First-principles data

Formula; Case; Method; Remark; Shift in the O K-edge absorption threshold with respect to the same atom without the defect [eV]; O K-edge absorption centroid shift relative to the same atom without the defect [eV]
amorphous gallium zinc oxide with an atomic Ga:Zn ratio of 5:1; "O atom (neighbours Ga at 1.81 Å (which has 4 O), Ga at 1.89 Å (5 O), Ga at 2.03 Å (5 O); 2.26 Å from the defect) at an O vacancy (charge +2; the missing O was bonded to 3 Ga; nearest metals Ga at 2.2 Å, Ga at 2.5 Å, Ga at 2.6 Å, Ga at 3.1 Å and Zn at 3.1 Å)"; r²SCAN with a full core hole; "such values missed their lab check; a learned potential made the glass"; -0.24; 0.17